A Na atom occupying a Zn lattice site complexed with a Cu atom occupying a Zn lattice site in wurtzite ZnO (charge 0, spin 1, about Cs symmetry, nucleus: Na with 4 O at 2.17 to 2.25 Å, part of the defect, 3.17 Å from the atom with the most spin) was studied in HSE06 (remark: the isotropic part lacks core polarization), where its smallest-magnitude principal value of the ²³Na hyperfine tensor equals 0.64 MHz, its ²³Na HFC principal value A_i (middle in magnitude) equals -1.24 MHz and its A(²³Na) principal component of largest magnitude equals -1.78 MHz.